Simulation summary

| Formula | Space group | Method | Density of states within about 0.4 eV of the Fermi energy [states/eV per atom] |
|---|---|---|---|
| monoclinic Ca3Mg2NbO6 | C2, #5 | WC | 0.448 |